DFT results

| Formula | Space group | System | Theory | Remark | Result |
|---|---|---|---|---|---|
| 4H-silicon carbide | - | B_Si–F_i pair, 4H polytype, charge 0, Cs symmetry, local vibrational mode: the highest of 4 | r²SCAN | the structure may be metastable in r2SCAN; may lie within the host's longitudinal optical band | fraction of the mode's kinetic energy on a C atom 1.71 Å from the defect's B atom (larger fraction of 2 such atoms) 0.23; lower of the kinetic energy distribution (KED) fractions for the 2 carbon atoms 1.71 Å from the defect's boron 0.19; proportion of the vibrational mode's kinetic energy localised on the fluorine of the defect 0.08; kinetic energy distribution (KED) fraction for one carbon atom 1.48 Å from the defect's fluorine 0.06; proportion of the vibrational mode's kinetic energy localised on the boron of the defect 0.04; kinetic energy distribution (KED) fraction for one carbon atom 1.66 Å from the defect's boron 0.02 |
| α-quartz SiO2 | P3221 | C on Si's site next to Ge on Si's site, charge 0, C1 symmetry, local vibrational mode: the 5th highest of 5, in a phonon gap | r²SCAN | may lie within the host's longitudinal optical band | proportion of the vibrational mode's kinetic energy carried by an O neighbour 1.40 Å away from the C of the defect (lesser share of 2 such neighbours) 0.04 |
| silicon-I | - | C_Si–N_i pair, charge +1, Cs symmetry, local vibrational mode: the 3rd highest of 5, mainly a stretch of Si-C | r²SCAN | - | proportion of the vibrational mode's kinetic energy localised on the carbon of the defect 0.75; kinetic energy distribution (KED) fraction for one silicon atom 1.69 Å from the defect's nitrogen 0.17; proportion of the vibrational mode's kinetic energy localised on the nitrogen of the defect 0.05; tilt of the defect C atom's oscillation direction away from ⟨111⟩ 15 deg |